Formula  Space group  Case  Functional  Remark  Result
bare (110) face of molybdenum  -  HfCl4 adsorbed on a full inhibitor layer of (dimethylamino)trimethylsilane (bound by SiMe3(NMe2) → SiC5H14N* + ½ H2; 2.0 per nm²), less one molecule per cell,, in-plane cell area 1.54 nm²  r2SCAN+rVV10  not checked against measurements  adsorption energy of the intact molecule, negative when bound -3.43 eV
InGaZnO4 in the amorphous state  -  In atom (bonded to 6 O at 2.08 to 2.38 Å), defect-free, melt-quenched sample 2  HSE06 on r2SCAN geometries  such values missed their lab check, which had only other elements; a learned potential made the glass  quadrupole coupling constant C_Q of ¹¹⁵In 196 MHz
BN  F-43m  stretched along [110], otherwise unconstrained  r²SCAN  not checked against measurements; approximate; only a few wavevectors were tested  elastic-instability-limited theoretical strength (true stress) 79.3 GPa; relative elongation ΔL/L0 at the first loss of stability 14.7 %
surface reaction CH3CH_ads → CH2CH_ads + H_ads on single-crystal Ir(111)  -  -  r2SCAN+rVV10//rev-vdW-DF2  not checked against measurements  surface reaction energy ΔE, each adsorbate in its own cell -0.38 eV
t-ZrO2:Cd (P42/nmc) with 9.38% Cd on the cation sublattice and 4.69% charge-compensating V_O on the O sublattice  -  zero stress, one Zr29Cd3O61 special quasirandom structure (SQS)  r2SCAN+rVV10  not checked against measurements; the tetragonal cell is distorted, and is tetragonal only on average  VRH bulk modulus 205 GPa; arithmetic mean of the Voigt and Reuss shear moduli 67 GPa
Ta2Si  I4/mcm  off-center N on Si's site  r²SCAN  not checked against measurements  relative formation energy of N (most stable site = 0) under extreme Ta-rich conditions, at which a native defect forms at no energy cost 0.00 eV; relative formation energy of N (most stable site = 0) under extreme Si-rich conditions, at which a native defect forms at no energy cost 3.74 eV; formation energy relative to the most stable N site, at the midpoint of the chemical potential range 1.62 eV
Σ51 (551)[1-10] symmetric tilt grain boundary in diamond-cubic Ge  -  -  r²SCAN  not checked against measurements  interfacial work of separation 2.03 J/m²
gas-phase reaction VOCl3 + H2O → VOCl2(OH) + HCl  -  -  transition-state theory on CCSD(T)//PBE0-D3(BJ)  not checked against measurements; the barrier from the reactants' complex may be much higher  log10 of the rate per molecule in s⁻¹ at a co-reactant partial pressure of 100 Pa and 200 °C -4.0; log10 of the rate per molecule in s⁻¹ at a co-reactant partial pressure of 100 Pa and 300 °C -2.8; log10 of the rate per molecule in s⁻¹ at a co-reactant partial pressure of 100 Pa and 400 °C -1.9
amorphous TiO2 with 4.1 OH/nm²  -  bis(ethylcyclopentadienyl)ruthenium adsorbed on a full inhibitor layer of trimethoxy(propyl)silane (bound by Si(nPr)(OMe)3 + H* → SiC5H13O2* + CH4O; 2.0 per nm²), less one molecule per cell,, in-plane cell area 1.46 nm²  rev-vdW-DF2//r2SCAN+rVV10  not checked against measurements; one patch of a glass that a learned potential made  adsorption energy of the intact molecule, negative when bound -0.84 eV
the reaction SiHN(CH3)2* → SiN(CH3)2* + H* on Si-terminated C49-TiSi2(021) (axes a < c < b)  -  -  harmonic transition-state theory on optB88-vdW//rev-vdW-DF2  the same calculation in rev-vdW-DF2 missed its lab check on barriers  decadic logarithm of the forward rate coefficient in s⁻¹ at 200 °C 10.5; decadic logarithm of the forward rate coefficient in s⁻¹ at 300 °C 11.3; decadic logarithm of the forward rate coefficient in s⁻¹ at 400 °C 11.8; log10 of the site-normalized backward rate constant in s⁻¹ at unit coverages, 300 °C 6.9
gas-phase dissociation PhPO3H2⁻ → Ph⁻ + PO(OH)2  -  parent molecule: phenylphosphonic acid  ωB97M-V//ωB97X-D3(BJ)  not checked against measurements; the ion is at best metastable  0 K dissociation energy 3.21 eV
amorphous 1:3:6 indium-gallium-zinc oxide  -  Zn atom (bonded to 5 O at 1.90 to 2.48 Å), defect-free, melt-quenched sample 1  LAK on r2SCAN geometries  such values missed their lab check; a learned potential made the glass; the sign means little, as η is near 1  C_Q (e²qQ/h) of ⁶⁷Zn 14.1 MHz
polar orthorhombic (Pca21) ZrO2 with La on 12.5% of the cation sites and Ta on 12.5% of the cation sites  -  stress-free, one quasi-random Zr24La4Ta4O64 cell, single domain, axis 1 the long one and 3 along the polarization as counted from fluorite  LDA  not checked against measurements  e31 -1.77 C m⁻²; e32 -1.62 C m⁻²; e15 -0.13 C m⁻²; e24 1.12 C m⁻²
bare CoSi2(111), ending in a Si-Co-Si trilayer  -  surface Si atom (bonded to 3 Co and 2 Si, and to N of the adsorbate; level with the adsorbate-free surface's top heavy atom; one of 2 alike) beside intact adsorbed NO, coverage 0.91 per nm²  r2SCAN+rVV10  -  distance from Si to its nearest bonded Co neighbour 2.27 angstrom; largest bonded Si–Co distance 2.43 angstrom; shortest Si–Si bond length 2.57 angstrom; d_max(Si–Si) 2.60 angstrom; surface–adsorbate Si–N bond length 1.91 angstrom
amorphous In-Ga-Zn oxide (In:Ga:Zn = 1:1:2)  -  Ga atom (with a share of the trapped electrons; neighbours O at 1.84, 1.86 and 1.90 Å; nearest metal Zn at 2.55 Å; 1.73 Å from the defect) at an O vacancy (charge 0; the missing O was bonded to 1 In, 1 Ga and 2 Zn; nearest metals Ga at 1.7 Å, Zn at 1.7 Å, In at 1.8 Å, Zn at 2.3 Å and In at 3.4 Å)  r²SCAN  such values missed their lab check; a learned potential made the glass  ⁷¹Ga quadrupolar coupling constant C_Q -10.2 MHz; electric field gradient asymmetry parameter 0.44
gas-phase dissociative ionization e⁻ + ZrCpCl2 → ZrCpCl⁺ + Cl + 2 e⁻  -  -  r2SCAN-D4//ωB97X-D3(BJ)  not checked against measurements  minimum energy thermochemically required for the reaction at 0 K 11.53 eV
Hf2CuSi4  Cmcm  r2SCAN structure, axes c < a < b  LAK + Boltzmann transport with a constant mean free path  not checked against measurements  orbital magnetoresistance with the field perpendicular to the current (three-axis average, field × mean free path = 100 T nm) 3.4 %; orbital magnetoresistance with the field perpendicular to the current (three-axis average, field × mean free path = 1000 T nm) 90 %; relative resistivity change from orbital motion in a longitudinal magnetic field, averaged over three axes at Bℓ = 100 T nm 1.6 %; relative resistivity change from orbital motion in a longitudinal magnetic field, averaged over three axes at Bℓ = 1000 T nm 22 %
monoclinic HfO2  P21/c  Mg on Hf's site, in its lowest form at each charge  HSE  not checked against measurements  (2-/0) level relative to the valence band maximum 1.33 eV; rate of change with pressure of ET − EV for the (0/-2) level 7 meV/GPa; pressure coefficient of the (0/-2) transition level relative to the conduction band, as depth below the CBM -6 meV/GPa
gas-phase reaction GeCl3(StBu) → GeCl3(SH) + Me2C=CH2  -  -  PBE0-D3(BJ)  not checked against measurements  heat of reaction at 298 K (ΔH, negative if exothermic) 90.8 kJ/mol; entropy of reaction, ΔS_rxn (T = 298 K, P = 1 bar) 191 J/(mol K)
HfF4(100) slab  -  reaction Hf(CH3CN)* + 4 F* → Hf vacancy + HfF4(CH3CN)(g) at a top Hf atom (originally bonded to 6 F), 1.52 nm² slab cell  r2SCAN+rVV10  not checked against measurements  desorption energy of the volatile etch product 4.51 eV
gaseous Si(OMe)3⁻  -  singlet, anion of: trimethoxosilicon  ωB97X-D3(BJ)  -  stockholder (Hirshfeld) charge on Si 0.01 e; minimum q_Hirshfeld among the OMe ligands -0.34 e; highest sum of Hirshfeld atomic charges within one methoxide ligand -0.33 e
adsorbed AlH(CH3)2Cl on Al/Ni-terminated NiAl(110)  -  -  RPBE//rev-vdW-DF2  the same calculation in rev-vdW-DF2 missed its lab check; some starts fell apart, so it may be short-lived  ΔE_form (ref. Al(s), CH4(g), HCl(g), H2(g)) 0.31 eV
substitutional fluorine impurity (F_O) in an amorphous oxide of Ga and Zn in the atomic ratio 1:5  -  O site with d(O–Ga) = 1.84 Å and d(O–Zn) = 1.96, 2.06, 2.15 Å in the defect-free cell  HISS  a learned potential made the glass; not checked against measurements; one site in one model  ΔE_rxn of O vacancy filling (½F2 reference, charge 0 → +1, EF = EC, negative when favored) -3.84 eV; ΔE_rxn of O vacancy filling (½F2 reference, charge +2 → +1, EF = EC, negative when favored) -6.25 eV
W(110) (clean surface)  -  ordered monolayer of the phosphonic acid C10H6F17O3P (R-PO(OH)2 → RPO3* + H2, R = 1H,1H,2H,2H-perfluorodecyl), Γ = 2.36 molecules nm⁻², 1/cell  BEEF-vdW on rev-vdW-DF2 geometries  this kind of calculation missed its lab check; such changes were mostly too negative  work function change upon coating -0.55 eV
5-layer stack of WSe2 in AbA BcB CbC AcA CaC stacking  -  atomic planes listed from the bottom, A/B/C for anions and a/b/c for cations  LDA  not checked against measurements  Ev vs. top-surface vacuum level -5.021 eV; E_CBM − E_vac (top side) -4.072 eV
amorphous 3:1:2 indium-gallium-zinc oxide  -  In atom (bonded to 5 O at 2.09 to 2.36 Å), defect-free, melt-quenched sample 4  LAK on r2SCAN geometries  such values missed their lab check, which had only other elements; a learned potential made the glass  quadrupole coupling constant C_Q of ¹¹⁵In -237 MHz
low quartz (SiO2)  -  vacancy–Sn complex (VO–SnSi), charge -1, spin 1/2, about C1 symmetry, nucleus: O with 2 Si at 1.60 to 1.64 Å, 3.5 Å from the atom with the most spin  HSE  -  ¹⁷O A_iso -32.4 MHz; ¹⁷O dipolar hyperfine coupling T (A∥ = a_iso + 2T) -2.16 MHz; ¹⁷O quadrupolar coupling constant CQ -5.42 MHz; asymmetry parameter η 0.13; integrated spin magnetization in the atom's Voronoi volume 0.014 electrons; Ns↑ − Ns↓ in the atom's PAW sphere 0.003 electrons
single tungsten atom on the (10-10) face of ruthenium  -  -  transition-state theory on PBEsol  the same calculation in r2SCAN+rVV10 missed its lab check on barriers  adatom hop rate per path along the second-easiest diffusion direction at 25 °C 3.3e-12 s⁻¹; adatom hop rate per path along the second-easiest diffusion direction at 100 °C 1.8e-07 s⁻¹; adatom hop rate per path along the second-easiest diffusion direction at 250 °C 0.047 s⁻¹; adatom hop rate per path along the second-easiest diffusion direction at 400 °C 47 s⁻¹
amorphous 2:1:2 indium-gallium-zinc oxide  -  O atom (of a hydroxyl; neighbours Ga at 2.00 Å (which has 5 O), In at 2.22 Å (6 O), In at 2.26 Å (5 O); H at 0.983 Å; 0.98 Å from the defect) at interstitial H (charge -1; as a hydroxyl; nearest metals Ga at 2.3 Å, In at 2.4 Å, Zn at 2.7 Å, In at 2.7 Å and Zn at 2.8 Å)  LAK ΔSCF on r2SCAN geometries  a learned potential made the glass; it may ionize in a larger cell; metals trap two of the electrons, and in HSE06 such forms are almost never as stable as charge +1; without the cell's charged background, about 0.2 eV higher per unit of positive charge  ΔEB(O 1s) with respect to the pristine-film O average 1.86 eV
NiF2 adsorbed at the Ni-terminated (100) face of δ-Ni2Si, with axes b < a < c  -  -  detailed balance with unit sticking on r2SCAN+rVV10//rev-vdW-DF2  the same calculation in rev-vdW-DF2 missed its lab check on binding energies; a pose with a barely broken bond is lower; some starts fell apart, so it may be short-lived  log10 of the rate constant for desorption in s⁻¹ at 200 °C -12.7; log10 of the rate constant for desorption in s⁻¹ at 300 °C -7.6; log10 of the rate constant for desorption in s⁻¹ at 400 °C -4.1
Sb in place of one Al atom in the top plane of the Al-terminated θ-CuAl2(001) surface  -  -  BEEF-vdW on rescaled rev-vdW-DF2 geometries  the same calculation in rev-vdW-DF2 missed its lab check on pure metals  Sb-on-Al defect formation energy E_f (chemical potentials: gas-phase SbH3 − 3/2 H2 for Sb, elemental solid for Al) -1.69 eV; E_seg (vs. equivalent site 4.7 Å deep, negative when this site is preferred) -1.31 eV
hydroxylated bixbyite In2O3(111), with 3.4 bridging OH per nm², after adsorbing 4.5 HCl per nm²  -  reaction HCl(g) → HCl(surface, split or whole), 1.78 nm² cell  HSE06//r2SCAN+rVV10  not checked against measurements; a rebuilt layer, which a real surface needn't reach  mean reaction energy between zero coverage and this coverage -1.35 eV; mean energy of reaction for raising the coverage from 3.4 per nm² to this value -0.94 eV